Calculated properties

the GaAsSb (Sb content 12.5%)/InGaAs (In content 12.5%) heterojunction, strained to In0.125Ga0.875As (001) was studied in HSE06 + SOC, where its electron barrier from the first layer into the second equals -0.0867 eV, its hole barrier from the first layer into the second equals 0.144 eV, its calculated first layer's gap equals 0.994 eV and its calculated second layer's gap equals 1.05 eV. a film of MgO (100) (Fm-3m) on NaBr (100) (Fm-3m) was studied in r2SCAN+rVV10, where its work of separation equals 0.260 J/m², its shortest distance across equals 3.16 Å and its interface dipole equals 0.459 eV. the In0.375Al0.5Ga0.125As0.5625P0.4375/Al0.25Ga0.75As0.375P0.625 heterojunction, strained to GaAs (001) was studied in HSE06 + SOC, where its electron barrier from the first layer into the second equals -0.0800 eV, its hole barrier from the first layer into the second equals -0.0878 eV, its calculated first layer's gap equals 1.94 eV and its calculated second layer's gap equals 1.78 eV. Within r2SCAN+rVV10, the CF/MoS2 vdW heterojunction is found to have a binding energy of 15.4 meV/Å², a spacing of 3.02 Å and an interface dipole of -0.0411 eV. the (11-22) trigonal Mn4FeGe3 surface (P-31m) was studied in DFT (r2SCAN), where its work function equals 4.3 eV. Within r2SCAN+rVV10, a film of TiN (100) (Fm-3m) on Rb2O (100) (Fm-3m) (remark: this method failed a lab check: work of separation) is found to have a work of separation of 0.312 J/m². a film of Mo5Si3 (110) (I4/mcm) on Te (10-10) (P3121) was studied in r2SCAN+rVV10, where its shortest distance across equals 2.64 Å and its interface dipole equals 0.0376 eV. a film of Co (111) (Fm-3m) on InGaN2 (010) (Pmc21) [wurtzite (10-10)] was studied in r2SCAN+rVV10 (remark: this method failed a lab check: work of separation), where its work of separation equals 2.51 J/m².